Calculated properties

We ran vdW-DF2 on Cl substituting for Br in a sheet of Y2C2IBr (1 in 4) and found that its DOS within ~0.4 eV of E_F is 0.258 states/eV per atom.